WCo3Ni4 [#139]
functional: DFT (r2SCAN)
closest Co–Co contact distance: 2.46 Å
closest Ni–Ni contact distance: 2.46 Å
W–Co nearest-neighbor distance: 2.46 Å